DFT results

According to r2SCAN, from the optical spectrum, AlZnSr (Pnma, orthorhombic) has a free-carrier plasma frequency ωp of 3.57 eV.

At the r2SCAN level, AcB2C2 (P4/mbm, tetragonal) shows a crystal density of 7.26 g/cm3, an E_compound − E_competing phases of -48 meV/atom, a cohesive energy of 6.65 eV/atom and a N(EF) of 0.15 per eV per atom.

At the r2SCAN+rVV10, averaged at 300 K level, AuFeSe2 (I-42d, tetragonal) shows a mean hole effective mass mh* of 0.64 m₀.

According to r2SCAN, ZrK2TeO6 (Fm-3m, cubic) has a DOS effective mass of electrons mde of 0.86 m₀, a minimum directional electron effective mass of 0.42 m₀, an electron effective mass in the heaviest direction of 0.42 m₀, a splitting between the lowest and next conduction bands at the conduction band minimum of 1.99 eV, a hole density-of-states effective mass of 7.71 m₀ and a mh* along the lightest direction of 2.00 m₀.

At the r2SCAN level, IrY2Br2 (P63/mmc, hexagonal) shows a width of the transparency window above the lowest plasmon of 0.20 eV, a width of the photon-energy range with indefinite permittivity of 0.50 eV, a CIE 1976 a,b chroma of 15, a CIE L* of 61, an a* of -15 and a CIELAB b* of -1.

At the r2SCAN+rVV10 level, TaRbB6O12 (P213, cubic) shows a V/N of 13.0 Å³ per atom.

At the r2SCAN, from the Fermi surface level, La4CH2Br2 (R-3m, rhombohedral) shows a ⟨ωp⟩ of 2.68 eV.

At the r2SCAN level, LaTcPO (P4/nmm) shows a formation energy of -2.12 eV/atom.

At the r2SCAN level, Bi2LuO4I (P4/mmm, tetragonal) shows a formation energy of -2.06 eV/atom.

At the r2SCAN, from the Fermi surface level, In3ThY2Lu2 (Cmcm, orthorhombic) shows a ⟨ωp⟩ of 1.79 eV.

At the an optimally tuned hybrid (PBE-based) level, ZrP2S6 (P42/m, tetragonal) shows a tuned fraction of short-range exact exchange of 29.2 % and a spread of the WF selected for tuning of 2.24 Å².

At the HSE06 level, 6H-Ta2SrBa3O9 shows a calculated energy band gap of 5.69 eV.

At the PBEsol level, Pd2LiH2 (P-3m1, trigonal) shows an ωln of 32.0 meV and an electron–phonon coupling constant times mean square phonon energy of 1439 meV².

According to r2SCAN+rVV10 with independent particles and HSE06's gap, at 589 nm, IrGa3SeS2 (Cm, monoclinic) (gap: HSE06, wavelength: 589, thickness: 500) has a refractive index at a wavelength of 589 nm of 3.46 and a birefringence at a wavelength of 589 nm of 0.265.

At the r2SCAN level, Al12Sr8O21Te2 (Cm, monoclinic) shows a formation energy of -3.01 eV/atom.

According to r2SCAN+rVV10, CaSrAs2 (P-62m, hexagonal) has a frequency of the lowest Γ-point optical mode of 92 cm⁻¹ and a highest phonon frequency at Γ with the non-analytical term correction of 240 cm⁻¹.

At the crystal optics for second-harmonic generation (r2SCAN's bands, shifted to HSE06's gap) level, silver mercuric iodide (I-4, tetragonal) (wavelength: 1550) shows a birefringence at a wavelength of 1550 nm of 0.012 and a minimum phase-matchable second-harmonic wavelength λSH of 1797 nm.

According to r2SCAN, BeNbH (Cmcm, orthorhombic) has an intraband plasma energy at the r2SCAN level of 3.19 eV, a phonon-limited resistivity at 77 K from the Ziman formula (r2SCAN) of 1.44 micro-ohm cm, a phonon-limited (1/ρ)(dρ/dT) at T = 300 K from r2SCAN of 0.431 % per K, a r2SCAN Drude scattering time τ at 300 K of 32.4 fs, a ρ_max/ρ_min over crystal directions in r2SCAN of 1.92 and a phonon-limited resistivity at 300 K along the most conductive direction (r2SCAN) of 10.79 micro-ohm cm.

At the r2SCAN+rVV10 level, beta-SnS (Cmcm) shows a crystal density of 5.25 g/cm3, an E_compound − E_competing phases of 23 meV/atom and a cohesive energy of 3.77 eV/atom. Experimentally, SnS (Pnma) has a cohesive energy of 682 kJ/mol (heats of formation). Experimentally, SnS (herzenbergite, Pnma) has a density of 5.197 g/cm³ (calculated from X-ray cell).

At the r2SCAN, of the electrons alone, at long wavelengths level, Al3Li4Ge3O12I sodalite shows a refractive index (RI) of 1.632 and an optical anisotropy Δn of 0.000.

At the HSE06 level, Tl3(TeO3)F (R3m) shows a calculated direct band gap of 2.52 eV.

According to r2SCAN, PdCaLiH3 (P63/m, hexagonal) has a crystal density of 3.44 g/cm3, a cohesive energy of 2.93 eV/atom and a N(EF) of 0.061 per eV per atom.

According to r2SCAN, MgCu3S8 (P2/m, monoclinic) has a V/N of 17.1 Å³ per atom.

At the PBE level, Nb2HTe4 (R3m) shows a crystal density of 6.66 g/cm3, an E_compound − E_competing phases of -59 meV/atom, a cohesive energy of 4.16 eV/atom and a N(EF) of 0.51 per eV per atom.

According to r2SCAN+rVV10, AlAg2TlSe4 (I-4, tetragonal) has a mp* (large electron polaron) of 0.081 m₀, a Fröhlich polaron coupling constant αe of conduction-band electrons of 0.24, a large electron polaron binding energy of 4.7 meV, an average LO phonon energy of 20 meV and an ε_static (polaron model input) of 13.6.

According to r2SCAN, NaBaCO3F (P-6m2, hexagonal) has a high-frequency relative permittivity of 2.51, a frequency of the lowest Γ-point optical mode of 60 cm⁻¹, a highest phonon frequency at Γ with the non-analytical term correction of 1545 cm⁻¹ and an average frequency of the IR-active modes of 106 cm⁻¹.

At the r2SCAN level, Lu3BO12C3 (R-3c, rhombohedral) shows a V/N of 12.4 Å³ per atom.

At the r2SCAN+rVV10 level, NaHfS2 (R-3m) shows a calculated energy band gap of 0.00 eV.

At the HSE06 level, Ag2InRhF8 (P-1) shows a calculated energy band gap of 3.20 eV.

At the r2SCAN+D4 level, Y2O2(CN2) (P-3m1) shows a V/N of 13.8 Å³ per atom.

At the HSE06 level, strontium monoxide (P63/mmc, hexagonal) shows a calculated energy band gap of 4.68 eV. When SrO (NaCl type, Fm-3m) is measured, the band gap is 6.0 eV (approximate).

At the HSE06 level, Hg(CNO)2 (R-3m) shows a calculated energy band gap of 4.96 eV.